Computed values

formula	space group	system	method	remark	result
NiAu$_{2}$CuSn$_{2}$	Immm, no. 71	under 16 GPa	r2SCAN meta-GGA	-	lattice constant a 3.798 Å; lattice constant b 4.026 Å; lattice constant c 12.45 Å; density 13.14 g/cm³; mean distance to the nearest neighbour 2.605 Å; shortest distance from Au to its first shell of neighbours 2.558 Å
FeGa	Pm-3m	-	r2SCAN meta-GGA	-	energy of formation 0.1 eV/atom
alpha-Bi$_{2}$SeO$_{5}$	Aem2, no. 39	-	HSE06+D3(BJ)	-	theoretical smallest direct gap 4.117 eV
LaScIn$_{2}$O$_{6}$	R$\bar{3}$, no. 148	using the LaAlIn$_{2}$O$_{6}$ cell parameters	SevenNet-l3i5 (machine-learned potential)	without LO-TO splitting	top optical phonon 621 cm-1
CoPt$_{2}$Ni$_{2}$	I4mm, no. 107	-	EAM (force field)	without LO-TO splitting	top optical phonon 275 cm-1
V3Ni2	I4/mmm	+1% uniaxial strain along [001]	r2SCAN meta-GGA	-	lattice constant a 2.494 Å; lattice constant c 19.26 Å; density 7.493 g/cm³; mean distance to the nearest neighbour 2.494 Å; shortest distance from Ni to its first shell of neighbours 2.494 Å; longest distance from Ni to its first shell of neighbours 2.593 Å
LaWF$_{6}$	Fm$\bar{3}$m, no. 225	-	SevenNet-0 (machine-learned potential)	without LO-TO splitting	top optical phonon 640 cm-1
Pb$_{3}$CdSeTe$_{3}$	Amm2, no. 38	-	HSE06 hybrid DFT	-	lowest optical phonon at the zone centre (negative if imaginary) 30.68 cm⁻¹